r2SCAN ΔSCF on r2SCAN+rVV10 geometries predicts that a surface Rh atom (bonded to H and 9 Rh, and to C of the adsorbate; 0.1 Å above the adsorbate-free surface's top heavy atom) beside the adsorbed product of the step NMe2* → MeN=CH2* + H* (earlier: NMe2 is adsorbed alone) on pristine rhodium (111) substrate (coverage 1.01 per nm²) (remark: its lab check passed, but had no case like this; the product may have lower forms) has a Rh 3d5/2 binding energy (referenced to the Fermi level, calibrated to one measured line) of 307.22 eV, a Rh 3d5/2 core-level shift with respect to the substrate line of 0.00 eV, an initial-state Rh 3d5/2 chemical shift referenced to the substrate signal of -0.31 eV and a final-state contribution to the Rh 3d5/2 core-level shift relative to the substrate peak of 0.31 eV.